DFT results

PBEsol gives a 2D form of Bi₅SbTe₉ (-0.5% biaxial strain in its plane) a ⟨dNN⟩ of 3.051 Å, an out-of-plane distance between the outermost atoms of 7.571 Å, a shortest center-to-vertex distance in the Sb coordination polyhedron of 2.952 Å and a longest Sb–X distance (X = first-shell neighbor) of 3.179 Å.